Simulation summary

## Si-I, pair made of an interstitial H atom and Ag on a lattice site (H$_{i}$–Ag$_{Si}$), net spin moment: 2 μB for charge 0, 1 μB for charge -1
DD-r2SCAN results
remark: the spin is unsure; such values missed their lab check
Franck–Condon relaxation energy in charge state 0 after a vertical transition from charge state -1: 0.14 eV
Huang–Rhys factor in charge state 0, starting from the geometry of charge state -1: 9.3
effective harmonic phonon energy of the q = 0 potential energy curve in the 0/-1 configuration coordinate diagram: 15 meV
Franck–Condon relaxation energy in charge state -1 after a vertical transition from charge state 0: 0.13 eV
Huang–Rhys factor in charge state -1, starting from the geometry of charge state 0: 9.2
effective harmonic phonon energy of the q = -1 potential energy curve in the 0/-1 configuration coordinate diagram: 14 meV

## 4H-SiC, interstitial Ta atom (Ta$_{i}$), net spin moment: 1 μB for charge +2, 0 μB for charge +1
HISS results
remark: such values missed their lab check
Franck–Condon relaxation energy in charge state +2 after a vertical transition from charge state +1: 0.36 eV
Huang–Rhys factor in charge state +2, starting from the geometry of charge state +1: 8.8
effective harmonic phonon energy of the q = +2 potential energy curve in the +2/+1 configuration coordinate diagram: 33 meV
Franck–Condon relaxation energy in charge state +1 after a vertical transition from charge state +2: 0.36 eV
Huang–Rhys factor in charge state +1, starting from the geometry of charge state +2: 8.6
effective harmonic phonon energy of the q = +1 potential energy curve in the +2/+1 configuration coordinate diagram: 34 meV